Calculated properties

* H_i near the a-HfO2/a-In2O3 interface, 1.7 Å into the amorphous In2O3 from interface 2, bonded to 1 O at charge +1, bonded to 2 In at charge -1: HSE (remark: one site in one model) spin-only total magnetic moment of the supercell, charge state -1 0.00 Bohr magnetons, nearest-neighbor distance of the H atom, to In, charge state -1 1.717 Å, atomic charge of H in the intrinsic atomic orbital basis, charge state -1 -0.17 e
* Fe interstitial inside the layer of free-standing monolayer 2H-MoTe2: HSE (remark: the spin is unsure; such sites, shapes and spins missed their lab check) total spin magnetization for charge state -1 3 Bohr magnetons
* one Ne atom on free-standing monolayer 1H-MoS2 with one Mo vacancy, in its well within the opening: r2SCAN+rVV10 net magnetic moment 0.00 Bohr magnetons
* V_N near the interfaces of SiO2 on polar-terminated GaN, 1.3 Å into the GaN from interface 1, the Ga face, (0001), of GaN against SiO2, at a site bonded to 4 Ga: HSE (remark: one site in one model; the defect moves or rebonds away from this site) spin-only total magnetic moment of the supercell, charge state +2 1 Bohr magnetons, closest Ga–Ga distance across the vacancy at charge +2 3.21 Å, largest Hirshfeld-projected spin on any one atom, an Ga atom, charge state +2 0.54 Bohr magnetons
* oxygen vacancy (V_O) close to the interface between amorphous ZrO2 and amorphous Al2O3, 4.1 Å into the amorphous ZrO2 from interface 2, at a site bonded to 3 Zr: HSE (remark: one site in one model) spin-only total magnetic moment of the supercell, charge state +1 1 Bohr magnetons, closest Zr–Zr distance across the vacancy at charge +1 4.01 Å, largest Hirshfeld-projected spin on any one atom, an Zr atom, charge state +1 0.26 Bohr magnetons
* single Si vacancy in the near-interface region of SiO2 on (110)-oriented Si, 2.9 Å into the Si from interface 1, at a site bonded to 4 Si: HSE (remark: one site in one model) spin-only total magnetic moment of the supercell, charge state 0 0.00 Bohr magnetons, closest Si–Si distance across the vacancy at charge 0 2.71 Å, largest Hirshfeld-projected spin on any one atom, an Si atom, charge state 0 -0.14 Bohr magnetons
* (001) silicon with a Si4O5N2 overlayer, Si dangling bond (backed by three Si, a model of the Pb1 centre) with P in place of the Si near the interface, 1.1 Å into the Si from interface 2: HSE (remark: one site in one model) spin-only total magnetic moment of the supercell, charge state 0 0.00 Bohr magnetons, nearest-neighbor distance of the P atom, to Si, charge state 0 2.241 Å, atomic charge of P in the intrinsic atomic orbital basis, charge state 0 -0.28 e
* Cl_Se in free-standing monolayer Janus 2H-MoSSe: HSE (remark: such sites, shapes and spins missed their lab check) total spin magnetization for charge state +1 0.0 Bohr magnetons, distance from Cl to the nearest Mo atom, charge state q = +1 2.44 Å, q_Bader(Cl), charge state +1 -0.54 e, total spin magnetization for charge state 0 1 Bohr magnetons, distance from Cl to the nearest Mo atom, charge state q = 0 2.47 Å, q_Bader(Cl), charge state 0 -0.58 e
* V_O with added Se near the a-SiO2/a-InGaZnO4 interface (model 2), 1.2 Å into the amorphous InGaZnO4 from interface 1: HSE (remark: one site in one model) spin-only total magnetic moment of the supercell, charge state +1 1 Bohr magnetons, nearest-neighbor distance of the Se atom, to Zn, charge state +1 2.317 Å, atomic charge of Se in the intrinsic atomic orbital basis, charge state +1 -0.40 e, largest Hirshfeld-projected spin on any one atom, an Se atom, charge state +1 0.60 Bohr magnetons
* one Se atom on free-standing monolayer h-BN with a single N vacancy, the relaxed defect's two sides differ, and one is called the upper, where it lands from above: HSE06-D3(BJ) on r2SCAN+rVV10 geometries net magnetic moment 1 Bohr magnetons, calculated Γ-point energy gap Eg in a supercell with 71 sheet atoms 1.43 eV
* an O vacancy with added 2 H near the interface of amorphous Al2O3 on bixbyite In2O3(001), 4.7 Å into the bixbyite In2O3 from interface 1: HSE (remark: one site in one model; the passivant doesn't stay bonded at the defect) spin-only total magnetic moment of the supercell, charge state +4 0.00 Bohr magnetons
* Se vacancy with added 2 H near the interface of amorphous HfO2 on monolayer WSe2, 1.6 Å into the monolayer WSe2 from interface 1: HSE06+D3(BJ) (remark: one site in one model) spin-only total magnetic moment of the supercell, charge state 0 0.00 Bohr magnetons
* H_i near the interfaces of HfO2 with a SiO2 interlayer on Si(110), 1.7 Å into the amorphous SiO2 from interface 4, the lower (110) face of Si against SiO2, bonded to 1 O at charge +1, bonded to 2 Hf at charge -1: HSE (remark: one site in one model; its depth differs with its charge) spin-only total magnetic moment of the supercell, charge state -1 0.00 Bohr magnetons, nearest-neighbor distance of the H atom, to Hf, charge state -1 2.031 Å, atomic charge of H in the intrinsic atomic orbital basis, charge state -1 -0.35 e
* Ga vacancy near the interface of Al2O3 on GaN(0001), 3.4 Å into the GaN from interface 1, the Ga face, (0001), of GaN against Al2O3, at a site bonded to 4 N: HSE (remark: one site in one model) spin-only total magnetic moment of the supercell, charge state -1 2 Bohr magnetons, closest N–N distance across the vacancy at charge -1 3.45 Å, largest Hirshfeld-projected spin on any one atom, an N atom, charge state -1 0.75 Bohr magnetons
* an O vacancy near the interface of orthorhombic Hf0.5Zr0.5O2(100) on amorphous SiO2, 3.0 Å into the orthorhombic Hf0.5Zr0.5O2 from interface 1, at a site bonded to 2 Hf + 2 Zr: HSE (remark: one site in one model) spin-only total magnetic moment of the supercell, charge state +2 0.00 Bohr magnetons, closest Hf–Hf distance across the vacancy at charge +2 3.65 Å
* substitutional N on an O site with added H near the amorphous HfO2/amorphous InGaZn4O7 interface, 2.7 Å into the amorphous InGaZn4O7 from interface 1: HSE (remark: one site in one model; the passivant doesn't stay bonded at the defect) spin-only total magnetic moment of the supercell, charge state +4 2 Bohr magnetons, largest Hirshfeld-projected spin on any one atom, an N atom, charge state +4 0.96 Bohr magnetons
* interstitial H near the interface of Al2O3 on As-terminated In0.5Ga0.5As(001), 9.2 Å into the In0.5Ga0.5As from interface 1, the upper As-terminated (001) face of In0.5Ga0.5As against Al2O3, bonded to 1 As + 1 In at charge +1, bonded to 1 Ga at charge -1: HSE (remark: one site in one model) spin-only total magnetic moment of the supercell, charge state 0 1 Bohr magnetons, nearest-neighbor distance of the H atom, to As, charge state 0 1.7 Å, atomic charge of H in the intrinsic atomic orbital basis, charge state 0 -0.07 e, largest Hirshfeld-projected spin on any one atom, an As atom, charge state 0 0.30 Bohr magnetons
* Al substituting for S in free-standing monolayer 1T-SnS2: HSE (remark: the same atoms are lower as another defect; such sites, shapes and spins missed their lab check) total spin magnetization for charge state 0 1 Bohr magnetons, distance from Al to the nearest S atom, charge state q = 0 2.38 Å, q_Bader(Al), charge state 0 1.21 e, total spin magnetization for charge state -1 0.0 Bohr magnetons, distance from Al to the nearest S atom, charge state q = -1 2.46 Å, Al height above the top atomic layer in charge state -1 1.00 Å
* unsupported single-layer h-BN containing one B monovacancy (V_B) with a single O atom on it, at the transition state for passing through: HSE06-D3(BJ) on r2SCAN+rVV10 geometries (remark: a lower path may be missing) net magnetic moment 1 Bohr magnetons, calculated Γ-point energy gap Eg in a supercell with 71 sheet atoms 3.01 eV
* an O vacancy with added H near the interface of SiO2 on 4H-SiC(11-20), 0.6 Å into the amorphous SiO2 from interface 1: HSE (remark: one site in one model; the passivant doesn't stay bonded at the defect) spin-only total magnetic moment of the supercell, charge state +2 1 Bohr magnetons, nearest-neighbor distance of the H atom, to O, charge state +2 1 Å, atomic charge of H in the intrinsic atomic orbital basis, charge state +2 0.42 e, largest Hirshfeld-projected spin on any one atom, an Si atom, charge state +2 0.23 Bohr magnetons
* O_i near the a-HfO2/a-InGaZnO4 interface, 0.5 Å into the amorphous HfO2 from interface 1, bonded to 1 O + 1 Zn at charge +2, bonded to 1 Hf + 1 In + 1 Zn at charge -2: HSE (remark: one site in one model; its depth differs with its charge) spin-only total magnetic moment of the supercell, charge state -1 1 Bohr magnetons, nearest-neighbor distance of the O atom, to Zn, charge state -1 2.064 Å, atomic charge of O in the intrinsic atomic orbital basis, charge state -1 -0.64 e, largest Hirshfeld-projected spin on any one atom, an O atom, charge state -1 0.77 Bohr magnetons
* H-adatom-decorated Zr_Mo in isolated 1L 2H-MoS2: HSE (remark: the same atoms are lower as another defect; the spin is unsure; such sites, shapes and spins missed their lab check) total spin magnetization for charge state +1 2 Bohr magnetons
* O vacancy with added NH near the interface of amorphous Al2O3 on amorphous In3GaZn2O8, 0.4 Å into the amorphous In3GaZn2O8 from interface 1: HSE (remark: one site in one model) spin-only total magnetic moment of the supercell, charge state +3 1 Bohr magnetons, largest Hirshfeld-projected spin on any one atom, an N atom, charge state +3 0.55 Bohr magnetons
* Co interstitial inside the layer of free-standing monolayer 2H-WSe2: HSE (remark: the same atoms are lower as another defect; the spin is unsure; such sites, shapes and spins missed their lab check) total spin magnetization for charge state +1 2 Bohr magnetons
* amorphous Si3N4 with one added Mg atom, charge 0, mean over cells: r²SCAN (remark: a learned potential made the glass) N↑ − N↓ at the saddle point of migration 0 Bohr magnetons, NN distance of Mg (migration transition state, TS) 1.96 Å, E_strain(TS) of the amorphous host, migration 5.66 eV
* La_W in free-standing monolayer 2H-WS2: HSE (remark: may be a broken-symmetry spin state; such sites, shapes and spins missed their lab check) total spin magnetization for charge state -1 0.0 Bohr magnetons
* individual H atom on a suspended, defect-free single-layer h-BN membrane, where it lands: r2SCAN+rVV10 net magnetic moment 1 Bohr magnetons
* O vacancy close to the interface between Al2O3 and 4H-SiC(0001), 5.3 Å into the amorphous Al2O3 from interface 2, the C face, (000-1), of 4H-SiC against Al2O3, at a site bonded to 3 Al: HSE (remark: one site in one model) spin-only total magnetic moment of the supercell, charge state +1 1 Bohr magnetons, closest Al–Al distance across the vacancy at charge +1 3.02 Å, largest Hirshfeld-projected spin on any one atom, an Al atom, charge state +1 0.40 Bohr magnetons
* substitutional W on an Ga site with added F near the amorphous Al2O3/amorphous InGaZnO4 interface, 6.7 Å into the amorphous InGaZnO4 from interface 1: HSE (remark: one site in one model) spin-only total magnetic moment of the supercell, charge state +2 0.00 Bohr magnetons
* germanium dangling bond backed by three germanium atoms near the interface between nitrided GeO2 and (001) germanium, 0.9 Å into the Ge from interface 2: HSE (remark: one site in one model) spin-only total magnetic moment of the supercell, charge state +1 0.00 Bohr magnetons, shortest bond length of the Ge atom, to Ge, charge state +1 2.439 Å, atomic charge of Ge in the intrinsic atomic orbital basis, charge state +1 0.23 e
* H_i near the a-Al2O3/a-InGaZn4O7 interface, 3.9 Å into the amorphous Al2O3 from interface 1, bonded to 1 O at charge +1, bonded to 2 Al at charge -1: HSE (remark: one site in one model) spin-only total magnetic moment of the supercell, charge state 0 1 Bohr magnetons, atomic charge of H in the intrinsic atomic orbital basis, charge state 0 0.04 e, largest Hirshfeld-projected spin on any one atom, an H atom, charge state 0 0.31 Bohr magnetons
* interstitial O near the interface of SiO2 on Si3N4, 2.4 Å into the amorphous Si3N4 from interface 1, bonded to 2 Si at charge 0, bonded to 2 Si at charge -2: HSE (remark: one site in one model) spin-only total magnetic moment of the supercell, charge state -2 0.00 Bohr magnetons, nearest-neighbor distance of the O atom, to Si, charge state -2 1.609 Å, atomic charge of O in the intrinsic atomic orbital basis, charge state -2 -0.93 e